Calculated properties

Calculations on IrPt₂O₆ [No. 31] with DFT-r2SCAN yield a mass density of 11.69 g/cm³, an E_coh of 4.67 eV atom⁻¹ and a total DOS at the Fermi energy of 0.168 per eV per atom.
Calculations on Cr₂O₉S₂ [No. 15] with r2SCAN+U yield a mass density of 3.44 g/cm³ and a decomposition energy (negative if stable) of 171 meV per atom.
With DFT-r2SCAN, we obtain for MnCo2Al2B [P63/mmc] a mass density of 5.74 g/cm³, an E_coh of 4.51 eV atom⁻¹ and a total DOS at the Fermi energy of 0.442 per eV per atom.
With r2SCAN+U, we obtain for MnLaBaF₇ [No. 33] a mass density of 5.27 g/cm³ and a decomposition energy (negative if stable) of 28 meV per atom.
With DFT-r2SCAN, we obtain for Al2ZrN3 [P63mc] a mass density of 4.64 g/cm³, a decomposition energy (negative if stable) of 113 meV per atom and an E_coh of 6.17 eV atom⁻¹.
Calculations on In₇Ge₃ [No. 147] with DFT-PBEsol yield a mass density of 6.82 g/cm³ and a total DOS at the Fermi energy of 0.34 per eV per atom.
With r2SCAN+rVV10, we obtain for BiSi₂Se₆ [No. 2] a mass density of 4.78 g/cm³, a decomposition energy (negative if stable) of 15 meV per atom and an E_coh of 3.60 eV atom⁻¹.
Calculations on Ni₈CrSi₂ [No. 71] with DFT-r2SCAN yield a mass density of 7.93 g/cm³, a decomposition energy (negative if stable) of 62 meV per atom, an E_coh of 4.81 eV atom⁻¹ and a total DOS at the Fermi energy of 0.66 per eV per atom.
With r2SCAN+rVV10, we obtain for SiAs2Se5 [P-1] a mass density of 4.14 g/cm³, a decomposition energy (negative if stable) of 61 meV per atom and an E_coh of 3.27 eV atom⁻¹.
With DFT-r2SCAN, we obtain for NbNa₄B₃N₆ [No. 229] a mass density of 3.06 g/cm³ and an E_coh of 4.99 eV atom⁻¹.
Calculations on chromium gallium carbide [No. 194] with DFT-r2SCAN yield a mass density of 6.50 g/cm³, a decomposition energy (negative if stable) of -39 meV per atom, an E_coh of 4.46 eV atom⁻¹ and a total DOS at the Fermi energy of 0.37 per eV per atom. Experimentally, Cr2GaC (P63/mmc) has a density of 6.81 g/cm³ (theoretical density from lattice parameters).
With r2SCAN+rVV10, we obtain for GaSnNO4 [Pmn21] a mass density of 5.03 g/cm³, a decomposition energy (negative if stable) of 52 meV per atom and an E_coh of 4.82 eV atom⁻¹.
Calculations on RuSr₂O₅ [No. 19] with DFT-r2SCAN yield a mass density of 5.42 g/cm³, a decomposition energy (negative if stable) of 18 meV per atom and an E_coh of 5.17 eV atom⁻¹.
With r2SCAN+U, we obtain for VCo₂O₅ [No. 58] a mass density of 4.02 g/cm³ and a decomposition energy (negative if stable) of 85 meV per atom.
Calculations on FeAl2B2 [P4/mbm] with DFT-r2SCAN yield a mass density of 4.59 g/cm³, a decomposition energy (negative if stable) of 61 meV per atom, an E_coh of 4.97 eV atom⁻¹ and a total DOS at the Fermi energy of 0.30 per eV per atom.
With DFT-r2SCAN, we obtain for Ga₃LaO₆ [No. 33] a mass density of 5.41 g/cm³, a decomposition energy (negative if stable) of 70 meV per atom and an E_coh of 5.41 eV atom⁻¹.